First-principles data

PBE gives a neutral Al vacancy (next to 8 Al, 3 Nb and 1 Ta) in TaNbAl6 in C2/m (24-atom cell) a density of states within about 0.4 eV of the Fermi energy of 0.390 states/eV per atom.
r2SCAN+SOC predicts that cerium (Ce) in Fm3̄m, #225 has a density of states within about 0.4 eV of the Fermi energy of 2.354 states/eV per atom.
SCAN predicts that the point defect Rh_Ru× in RuRhAl in I4mm, #107 (27-atom supercell) has a density of states within about 0.4 eV of the Fermi energy of 1.132 states/eV per atom.
PBE predicts that NaCl-type tin monophosphide (remark: doubtful) has a density of states within about 0.4 eV of the Fermi energy of 0.344 states/eV per atom.
PBEsol predicts that Ti₃AlN₄ in P4̄3m, #215 has a density of states within about 0.4 eV of the Fermi energy of 0.520 states/eV per atom.
LDA gives a neutral Re-on-Ta antisite in TaRe in Cmmm (32-atom cell) a density of states within about 0.4 eV of the Fermi energy of 0.583 states/eV per atom.
rev-vdW-DF2 predicts that the point defect Nb_Ti in HfZrTiN₃ in P3m1, #156 (1 of 4 replaced) has a density of states within about 0.4 eV of the Fermi energy of 0.342 states/eV per atom.
PBE predicts that the point defect Ge_Si (next to 2 Ni and 4 Pt) in Pt₃NiSi₄ in Pm, #6 (1 of 16 replaced) has a density of states within about 0.4 eV of the Fermi energy of 0.283 states/eV per atom.
LDA predicts that the point defect Mn_Si (site 1 of 3) in Ge₄Si₃C in P3m1, #156 (x_Mn = 16.7%) has a density of states within about 0.4 eV of the Fermi energy of 0.492 states/eV per atom, a total magnetic moment per cell of 0.001 Bohr magnetons, a largest on-site spin moment of 0.001 Bohr magnetons and a DOS spin polarization near E_F of -10.01 %.
LDA predicts that the point defect Sb_Si in Ti₂SiGe in Pmma, #51 (x_Sb = 12.5%) has a density of states within about 0.4 eV of the Fermi energy of 0.703 states/eV per atom.
AM05 gives Cd substituting for Mg in MgCuZn in Imma (12.5% Cd) a density of states within about 0.4 eV of the Fermi energy of 0.240 states/eV per atom.
LDA predicts that the point defect I_S (next to 3 Mo) in TiMoS₄ in P6̄m2, #187 (1 of 16 replaced) (remark: doubtful) has a density of states within about 0.4 eV of the Fermi energy of 0.247 states/eV per atom.